- tetragonal Au9Ag2Sn (#123), C_i^× center, 24 atoms/cell: hybrid DFT (HSE06) density of states within about 0.4 eV of the Fermi level 0.259 states/eV per atom
- tetragonal Ti2Ge(101) (#140), 11.7 Å slab: DFT (LDA) (remark: doubtful: it includes the strain energy of another functional's geometry) surface energy 2.2 J/m²